Calculated properties

r²SCAN run on Sr₂Ir₄Ga₃Sn [P4̄m2] finished: Fermi-level density of states = 0.40 per eV per atom
r²SCAN run on K₂CdZn₂S₄ [C2/m] finished: E above hull = 9 meV per atom, cohesive energy per atom = 3.05 eV atom⁻¹, density ρ = 3.59 g/cc
r2SCAN+rVV10 shifted to the HSE06 gap run on Rb₂B₂S₅ [Pnma] finished: static refractive index n(0) = 1.91, electronic dielectric constant = 3.64, RI at 589 nm = 1.97, long-wavelength Δn = 0.400, birefringence at a wavelength of 589 nm = 0.461, Abbe number = 19
r²SCAN run on LiTl3Mo2O8 [P63mc] finished: 6s-projected electron count per Tl site in the occupied bands = 1.8, thallium 6s band centre (filled states only, valence band top at zero) = -2.54 eV, 6p-projected electron count per Tl site in the occupied bands = 0.5, thallium 6p band centre (filled states only, valence band top at zero) = -2.79 eV, 4d-projected electron count per Mo site in the occupied bands = 3.5, molybdenum 4d band centre (filled states only, valence band top at zero) = -3.80 eV
r²SCAN run on CrRu₃ [P6₃/mmc] finished: principal component of the electric field gradient at the chromium site = -0.93 ×10²¹ V/m², EFG asymmetry (Cr) = 0.00, magnitude of C_Q(Cr) = 3.39 MHz, highest nuclear quadrupole resonance frequency of chromium = 1.69 MHz, principal component of the electric field gradient at the ruthenium site = 0.41 ×10²¹ V/m², EFG asymmetry (Ru) = 0.49
r2SCAN+rVV10 run on KTl₂InCl₆ [R3̄] finished: average K Bader charge = 0.86 e, average Tl Bader charge = 0.77 e, average In Bader charge = 1.76 e, average Cl Bader charge = -0.69 e
r2SCAN+U run on Cu₃Co₃Te₂O₁₂ [I2₁3] finished: minimum copper–oxygen bond distance d_min = 1.92 Å, minimum tellurium–oxygen bond distance d_min = 1.93 Å, minimum cobalt–oxygen bond distance d_min = 2.05 Å
r²SCAN run on Y₄Pt₃Zn [Pmm2] finished: N_4d(E_F) of Y in states/(eV·Y atom) = 0.74, N_5d(E_F) of Pt in states/(eV·Pt atom) = 0.10, N_3d(E_F) of Zn in states/(eV·Zn atom) = 0.008
r²SCAN run on Sc₂Pd₉Cu [P4/mmm] finished: Fermi-level density of states = 0.96 per eV per atom
r²SCAN run on Ba₂Pd₃PtIn₄ [P4̄m2] finished: formation energy from the elements = -0.70 eV atom⁻¹
r²SCAN run on Sr₂Pt₃AlGe₄ [P4̄m2] finished: formation energy from the elements = -0.78 eV atom⁻¹
r²SCAN run on La₃PdPt₂Sn₃ [P6̄2m] (remark: metallic, and in good metals electrons carry most of the heat) finished: K/G = 2.24, longitudinal sound velocity = 3.95 km s⁻¹, speed of sound (transverse waves) = 2.09 km s⁻¹, mean sound velocity v_m = 2.34 km s⁻¹, θ_D = 241 K, minimum lattice contribution to the thermal conductivity = 0.54 W/m-K